Simulation summary

Within Boltzmann equation in the hybrid HSE06, TlVTeO6 [Ima2, no. 46] (temperature: 300) is found to have a κl,avg (HSE06, T = 300 K) of 1.74 W m-1 K-1, a smallest principal value of the HSE06 BTE lattice thermal conductivity tensor at 300 K of 1.16 W m-1 K-1, a lattice thermal conductivity anisotropy ratio κ_max/κ_min at 300 K (BTE, HSE06) of 2.10, a mean fractional phonon linewidth ⟨Γ/ω⟩ at T = 300 K from HSE06 of 4.0 % and a HSE06 BTE fraction of phonon thermal conductivity arising from intermode tunneling at 300 K of 27.65 %.
Ta2MoCN2 [P3m1, no. 156] was studied in DFT-r2SCAN, where its average volume per atom equals 10.7 Å³/atom.